Computed values

Compound; Space group; Functional; V/N [Å3/atom]
SnSi2O6; C222; DFT-PBEsol; 16.1
CuAu-I ordered In0.5Ga0.5As; -; revPBE+D3(BJ); 25.3